- ordered NaCl$_{0.5}$I$_{0.5}$ (space group I$\bar{4}$2d): DFT-PBEsol volume 35.8 Å^3/atom